- Zr5Sb3O [P63/mcm, #193]: r2SCAN closest Zr–O contact distance 2.41 angstrom, closest Zr–Sb contact distance 2.91 angstrom, nearest-neighbour Zr–Zr distance 2.91 angstrom
- YLa7 [Fm-3m, #225]: r2SCAN electric field gradient V_zz at Y 0.00 ×10²¹ V/m²
- SiH [P-3m1, #164]: r²SCAN+rVV10 VB1–VB2 splitting 0.00 eV
- Rh4NiMn5 [P4/mmm, #123]: r2SCAN position of the reflectivity dip 460 nm, reflectivity at the bottom of the spectral dip 43 %
- Ru4La8Ca [C2/m, #12]: r2SCAN mass density 6.14 g/cm³
- Bi2MgCa2 [Ibam, #72]: r²SCAN+rVV10 volume 31.8 A^3/atom
- Na2SrCeBr8 [P2/m]: r²SCAN+rVV10 shifted to the HSE06 gap principal refractive index at 589 nm (35° from a) 2.09, 589 nm refractive index for polarization 33° off the c-axis 2.19, n (E ∥ b, λ = 589 nm) 2.23
- Ti3Cd2O8 [C2/m, #12]: r2SCAN calculated minimum vertical gap between the valence and conduction bands 3.06 eV